Ba₃Al₂N₄ in Pnna, at T = 600 K by r²SCAN → median heat-carrier speed in the least thermally conductive direction 1.6 km s⁻¹, median lifetime of heat-carrying phonons along the direction of lowest thermal conductivity 3.2 ps
CaY₂Te₄ in P2/m, at T = 300 K by r2SCAN+rVV10 → median heat-carrier speed in the least thermally conductive direction 1.0 km s⁻¹, median lifetime of heat-carrying phonons along the direction of lowest thermal conductivity 18 ps
ZnP in P1̄, at T = 600 K by r²SCAN → median heat-carrier speed in the least thermally conductive direction 1.6 km s⁻¹, median lifetime of heat-carrying phonons along the direction of lowest thermal conductivity 5.4 ps
alumotantite (AlTaO₄), at T = 300 K by r²SCAN → median heat-carrier speed in the least thermally conductive direction 2.4 km s⁻¹, median lifetime of heat-carrying phonons along the direction of lowest thermal conductivity 15 ps